First-principles data

Sb2Si3S6 in P-1 was studied in r2SCAN+rVV10, where its first-step mass loss due to S release equals 37.0 %.
Within DFT-r2SCAN, NaCuHfS3 in Cmcm is found to have a first-step mass loss due to S release of 3.0 %.